orthorhombic nickel oxide NiO2 (Cmce) / r2SCAN+rVV10 / total magnetic moment per atom 0.0 μ_B/atom
orthorhombic barium chromium oxide BaCrO2 (Cmcm) / DFT-r2SCAN / total magnetic moment per atom 0.0 μ_B/atom
Li3Cr2O5 (C2) / r2SCAN+U (remark: the magnetic order is undecided) / total magnetic moment per atom 0.5 μ_B/atom
orthorhombic potassium hydride KH3 (Cmcm) / DFT-PBE / total magnetic moment per atom 0.0 μ_B/atom
rhombohedral Ge4Te2SeS (R3m) / DFT-PBE / total magnetic moment per atom 0.0 μ_B/atom
NaSb3O8 (P2) / DFT (LDA) / total magnetic moment per atom 0.0 μ_B/atom
tetragonal CsB2F7 (P-421m) / DFT-PBE / total magnetic moment per atom 0.0 μ_B/atom
cubic cesium nickel chloride CsNiCl3 (Pm-3m) / r2SCAN+U / total magnetic moment per atom 0.0 μ_B/atom
SrRh6As4 (I4/mmm) / DFT-r2SCAN / total magnetic moment per atom 0.0 μ_B/atom
Y12Co3Ni4 (R3) / DFT-r2SCAN / total magnetic moment per atom 0.0 μ_B/atom
rhombohedral scandium aluminum carbide Sc7AlC6 (R3) / r2SCAN+rVV10 / total magnetic moment per atom 0.0 μ_B/atom
cubic TmIn3 intermetallic (Pm-3m) / DFT-PBE (remark: 4f moments left out) / total magnetic moment per atom 0.0 μ_B/atom
orthorhombic potassium manganese iron sulfide K3MnFeS4 (P212121) / r2SCAN+rVV10 / total magnetic moment per atom 0.0 μ_B/atom
NaWMoO6 (F-43m) / DFT-PBE / total magnetic moment per atom 0.0 μ_B/atom
olivine-type SnMg2S4 / HSEsol / total magnetic moment per atom 0.0 μ_B/atom
rhombohedral HfNaPS (R3m) / DFT-HSE06 / total magnetic moment per atom 0.0 μ_B/atom
orthorhombic europium palladium platinum boride Eu2Pd4Pt2B (Imm2) / DFT-r2SCAN / total magnetic moment per atom 1.5 μ_B/atom
CaHo2S4 (Pnma) / r2SCANh (remark: 4f moments left out) / total magnetic moment per atom 0.0 μ_B/atom
monoclinic Fe3Ni3Se5S3 (Cm) / DFT-r2SCAN / total magnetic moment per atom 0.0 μ_B/atom
Li2SiTeO6 (C2) / r2SCAN+rVV10 / total magnetic moment per atom 0.0 μ_B/atom
rhombohedral lithium copper chromium oxide LiCuCr2O6 (R3) / DFT-r2SCAN / total magnetic moment per atom 0.2 μ_B/atom
cubic MgPd2Pb intermetallic (Fm-3m) / DFT-r2SCAN / total magnetic moment per atom 0.0 μ_B/atom
orthorhombic yttrium platinum arsenide Y2PtAs (Cmcm) / DFT-r2SCAN / total magnetic moment per atom 0.0 μ_B/atom
orthorhombic gold thallium arsenide AuTl2As (Cmcm) / r2SCAN+rVV10 / total magnetic moment per atom 0.0 μ_B/atom
orthorhombic lead iron oxide PbFe2O4 (Ama2) / r2SCAN+U / total magnetic moment per atom 0.0 μ_B/atom
AgBaTeF (P4/nmm) / DFT-PBE / total magnetic moment per atom 0.0 μ_B/atom
tetragonal rubidium copper bromide RbCuBr2 (I4/mcm) / r2SCAN+rVV10 / total magnetic moment per atom 0.0 μ_B/atom
BaMnAgSb2 (I-4m2) / DFT-PBE / total magnetic moment per atom 0.8 μ_B/atom
Na2FeO3 (P1) / r2SCAN+U / total magnetic moment per atom 0.2 μ_B/atom
orthorhombic rubidium terbium cadmium telluride RbTbCdTe3 (Cmcm) / DFT-r2SCAN (remark: 4f moments left out) / total magnetic moment per atom 0.0 μ_B/atom
tetragonal VMnFe3Al3 intermetallic (P4/nmm) / DFT-r2SCAN (remark: the magnetic order is undecided) / total magnetic moment per atom 0.3 μ_B/atom
TlSnBr3 (R3) / r2SCAN+rVV10 / total magnetic moment per atom 0.0 μ_B/atom